First-principles data

At the SevenNet-l3i5 (machine-learned potential) level, Au8Cu6InGa (Cmmm) (remark: doubtful: it relaxed to a cell whose proportions differ from the given one's by over 8%) shows a shear modulus (VRH average) of 18.58 GPa, a VRH Young's modulus of 53.09 GPa, an ω_max(Γ) of the simulation cell of 168.8 cm⁻¹, an energy of mixing ΔE_mix (reference states: Au4Cu3In and Au4Cu3Ga, both in space group I4/mmm) of -3.378 meV/atom, a νH of 0.429 and a longitudinal sound velocity vl (polycrystalline) of 3.259 km s⁻¹. According to PET-OMat-S (machine-learned potential), Cs2RbKCd4P4 (C2/m) has a shear modulus (VRH average) of 17.51 GPa, a VRH Young's modulus of 43.01 GPa, an ω_max(Γ) of the simulation cell of 286.4 cm⁻¹, an energy of mixing ΔE_mix (reference states: CsKCd2P2 and CsRbCd2P2, both in space group P-3m1) of 1.482 meV/atom, a νH of 0.228 and a longitudinal sound velocity vl (polycrystalline) of 3.449 km s⁻¹. At the MACE-MPA-0 (machine-learned potential) level, Al1 Cd1 In1 O4 (Imma, #74) shows a shear modulus (VRH average) of 56.22 GPa, a VRH Young's modulus of 148.9 GPa, an ω_max(Γ) of the simulation cell of 628.0 cm⁻¹, an energy of mixing ΔE_mix (reference states: CdIn2O4 and CdAl2O4, both in space group Fd-3m) of 32.95 meV/atom, a νH of 0.325 and a longitudinal sound velocity vl (polycrystalline) of 5.996 km s⁻¹. According to GGA-PBEsol, B2 Ba2 Ca1 S6 (C2/m, #12) has a shear modulus (VRH average) of 17.29 GPa, a VRH Young's modulus of 45.75 GPa, a νH of 0.323, a longitudinal sound velocity vl (polycrystalline) of 4.397 km s⁻¹ and a transverse elastic wave velocity in the polycrystal of 2.248 km s⁻¹. At the SevenNet-l3i5 (machine-learned potential) level, Ag1 Ba1 Bi1 Se3 (P21/m, #11) shows a shear modulus (VRH average) of 14.52 GPa, a VRH Young's modulus of 37.80 GPa, a νH of 0.302, a longitudinal sound velocity vl (polycrystalline) of 2.832 km s⁻¹, a transverse elastic wave velocity in the polycrystal of 1.508 km s⁻¹ and an elastic Debye temperature θD of 161.5 K. According to MACE-MPA-0 (machine-learned potential), La2PtN2 (I4/mmm) has a shear modulus (VRH average) of 44.05 GPa, a VRH Young's modulus of 114.2 GPa, a second-order elastic constant C11 of 161.3 GPa, a second-order elastic constant C12 of 51.32 GPa, a second-order elastic constant C13 of 58.81 GPa and a second-order elastic constant C33 of 183.0 GPa. According to PET-OMat-S (machine-learned potential), Fe13Co3 (P4/mmm) has a shear modulus (VRH average) of 88.38 GPa, a VRH Young's modulus of 222.9 GPa, a second-order elastic constant C11 of 242.8 GPa, a second-order elastic constant C12 of 113.9 GPa, a second-order elastic constant C13 of 112.6 GPa and a second-order elastic constant C33 of 237.0 GPa. At the MACE-MPA-0 (machine-learned potential) level, Y5GaGe3 (Cm) shows a shear modulus (VRH average) of 45.79 GPa, a VRH Young's modulus of 111.6 GPa, an ω_max(Γ) of the simulation cell of 187.4 cm⁻¹, an energy of mixing ΔE_mix (reference states: Y5Ga4 and Y5Ge4, both in space group C2/m) of -21.88 meV/atom, a νH of 0.219 and a longitudinal sound velocity vl (polycrystalline) of 4.769 km s⁻¹. According to PET-OMat-S+D3(BJ) (machine-learned potential), Be1 S2 Zn1 (I-42d, #122) has a shear modulus (VRH average) of 48.29 GPa, a VRH Young's modulus of 122.3 GPa, a second-order elastic constant C11 of 133.7 GPa, a second-order elastic constant C12 of 67.96 GPa, a second-order elastic constant C13 of 65.37 GPa and a second-order elastic constant C33 of 123.0 GPa. According to PET-OMat-S (machine-learned potential), As4 Mo1 Nb1 (P2/m, #10) has a shear modulus (VRH average) of 77.24 GPa, a VRH Young's modulus of 190.1 GPa, an ω_max(Γ) of the simulation cell of 267.1 cm⁻¹, a νH of 0.231, a longitudinal sound velocity vl (polycrystalline) of 5.398 km s⁻¹ and a transverse elastic wave velocity in the polycrystal of 3.195 km s⁻¹. At the MACE-MPA-0 (machine-learned potential) level, In6 La1 (P4/nbm, #125) shows a shear modulus (VRH average) of 12.22 GPa, a VRH Young's modulus of 33.69 GPa, a second-order elastic constant C11 of 67.08 GPa, a second-order elastic constant C12 of 31.34 GPa, a second-order elastic constant C13 of 35.47 GPa and a second-order elastic constant C33 of 80.98 GPa. According to GGA-PBEsol, Ag2 Cl6 Zr1 (R-3, #148) has a shear modulus (VRH average) of 6.13 GPa, a VRH Young's modulus of 16.17 GPa, a second-order elastic constant C11 of 20.37 GPa, a second-order elastic constant C12 of 11.19 GPa and a second-order elastic constant C13 of 10.27 GPa. At the PET-OMAD-S (machine-learned potential) level, Hg2 Mg2 Se1 Te3 (Pm, #6) shows a shear modulus (VRH average) of 10.26 GPa, a VRH Young's modulus of 28.26 GPa, an ω_max(Γ) of the simulation cell of 270.8 cm⁻¹, an energy of mixing ΔE_mix (reference states: MgHgTe2 and MgHgSe2, both in space group Pmn21) of -11.77 meV/atom, a νH of 0.377 and a longitudinal sound velocity vl (polycrystalline) of 2.970 km s⁻¹. At the MACE-MPA-0 (machine-learned potential) level, Ba2 O3 Sr1 (Immm, #71) shows a shear modulus (VRH average) of 39.37 GPa, a VRH Young's modulus of 99.25 GPa, a νH of 0.261, a longitudinal sound velocity vl (polycrystalline) of 4.672 km s⁻¹, a transverse elastic wave velocity in the polycrystal of 2.658 km s⁻¹ and an elastic Debye temperature θD of 322.1 K. At the PET-OMat-S+D3(BJ) (machine-learned potential) level, Hg4 Se1 Te4 Zn1 (P1, #1) shows a shear modulus (VRH average) of 14.56 GPa, a VRH Young's modulus of 39.14 GPa, an ω_max(Γ) of the simulation cell of 200.9 cm⁻¹, an energy of mixing ΔE_mix (reference states: Zn5SeTe4 and Hg5SeTe4, both in space group I-4) of 2.453 meV/atom, a νH of 0.344 and a longitudinal sound velocity vl (polycrystalline) of 2.867 km s⁻¹. According to r²SCAN, Al2 K2 S1 Se1 Te2 (C2, #5) has a shear modulus (VRH average) of 11.08 GPa, a VRH Young's modulus of 29.11 GPa, a νH of 0.314, a longitudinal sound velocity vl (polycrystalline) of 3.541 km s⁻¹, a transverse elastic wave velocity in the polycrystal of 1.845 km s⁻¹ and an elastic Debye temperature θD of 194.1 K. At the PET-MAD-S 1.6 (machine-learned potential) level, As2 Ba1 Ca1 Zn1 (Cmc21, #36) shows a shear modulus (VRH average) of 30.45 GPa, a VRH Young's modulus of 75.02 GPa, a νH of 0.232, a longitudinal sound velocity vl (polycrystalline) of 4.219 km s⁻¹, a transverse elastic wave velocity in the polycrystal of 2.493 km s⁻¹ and an elastic Debye temperature θD of 275.4 K. According to GGA-PBEsol, Si2S3O (C2) has a shear modulus (VRH average) of 23.74 GPa, a VRH Young's modulus of 56.00 GPa, an energy of mixing ΔE_mix (reference states: SiS2 and SiO2, both in space group I-42d) of 66.46 meV/atom, a νH of 0.180, a longitudinal sound velocity vl (polycrystalline) of 5.126 km s⁻¹ and a transverse elastic wave velocity in the polycrystal of 3.203 km s⁻¹. According to EAM (force field), Pt3AgCu8 (C2/m) has a shear modulus (VRH average) of 38.46 GPa, a VRH Young's modulus of 105.6 GPa, a νH of 0.373, a longitudinal sound velocity vl (polycrystalline) of 3.771 km s⁻¹, a transverse elastic wave velocity in the polycrystal of 1.696 km s⁻¹ and an elastic Debye temperature θD of 245.8 K. At the PET-OMat-S (machine-learned potential) level, Ir3 Mo1 Si3 Ti2 (Amm2, #38) shows a shear modulus (VRH average) of 90.12 GPa, a VRH Young's modulus of 238.2 GPa, an ω_max(Γ) of the simulation cell of 416.5 cm⁻¹, a νH of 0.321, a longitudinal sound velocity vl (polycrystalline) of 5.625 km s⁻¹ and a transverse elastic wave velocity in the polycrystal of 2.885 km s⁻¹. At the PET-MAD-S 1.6 (machine-learned potential) level, Mg3Zn2Sn (P4/mmm) shows a shear modulus (VRH average) of 15.45 GPa, a VRH Young's modulus of 41.83 GPa, a second-order elastic constant C11 of 65.98 GPa, a second-order elastic constant C12 of 33.57 GPa, a second-order elastic constant C13 of 42.47 GPa and a second-order elastic constant C33 of 59.00 GPa. According to MACE-MPA-0+D3(BJ) (machine-learned potential), Li2 S4 Sb1 Sc1 (P2/m, #10) has a shear modulus (VRH average) of 35.13 GPa, a VRH Young's modulus of 88.05 GPa, an ω_max(Γ) of the simulation cell of 311.3 cm⁻¹, a νH of 0.253, a longitudinal sound velocity vl (polycrystalline) of 5.519 km s⁻¹ and a transverse elastic wave velocity in the polycrystal of 3.173 km s⁻¹. At the EAM (force field) level, Co1 Mo2 W2 (Cm, #8) shows a shear modulus (VRH average) of 105.9 GPa, a VRH Young's modulus of 277.0 GPa, a νH of 0.308, a longitudinal sound velocity vl (polycrystalline) of 5.322 km s⁻¹, a transverse elastic wave velocity in the polycrystal of 2.805 km s⁻¹ and an elastic Debye temperature θD of 376.4 K. According to SevenNet-l3i5 (machine-learned potential), SnGe4Si (Cm) has a shear modulus (VRH average) of 25.59 GPa, a VRH Young's modulus of 67.82 GPa, a νH of 0.325, an empirically estimated Vickers hardness of 3.864 GPa, a longitudinal sound velocity vl (polycrystalline) of 4.499 km s⁻¹ and a transverse elastic wave velocity in the polycrystal of 2.290 km s⁻¹.